r²SCAN run on Ti₂ScLiO₆ [Pmc2₁, no. 26], Pb_Li, 1 in 4 finished: substitution energy = 4.44 eV
PBEsol run on InIr₂W [P4/mmm, no. 123], Ag_In, 1 in 8 finished: substitution energy = -0.03 eV
r2SCAN+rVV10 run on MoTi₂Si₂ [P4/mbm, no. 127], W_Mo, 1 in 6 finished: substitution energy = 0.26 eV
r2SCAN+rVV10 run on V₂CS₂ [R-3m, no. 166], Se_S, 1 in 14 finished: substitution energy = 0.41 eV
MACE-MPA-0 (machine-learned potential) run on AgPdSr₂ [P4/mmm, no. 123], Mg_Sr, 1 in 16 finished: substitution energy = 0.39 eV
MACE-MPA-0 (machine-learned potential) run on ZnRhSb [F-43m, no. 216], Si_Sb, 1 in 8 finished: substitution energy = -0.04 eV
r²SCAN run on Ti [P6/mmm], Si substituting for Ti (11-fold site), 1 in 36 finished: substitution energy = -1.12 eV
HSE06 run on AuPdZr₂ [P4/mmm, no. 123], Cd_Au, 1 in 8 finished: substitution energy = 0.95 eV
PBEsol run on CuYS₂ [Pnma, no. 62], Se_S (4-fold site), 1 in 16 finished: substitution energy = 0.50 eV
r²SCAN run on chalcopyrite AlCuS₂, copper-site vanadium, 1 in 10 finished: substitution energy = 0.96 eV
PBEsol run on Ga₂Pd₃Hf [P-3m1, no. 164], Cu_Pd (next to 7 Ga, 1 Hf and 6 Pd), 1 in 18 finished: substitution energy = 1.20 eV
HSE06 run on D022 VAl3 [I4/mmm], Ir substituting for V, 1 in 9 finished: substitution energy = -0.07 eV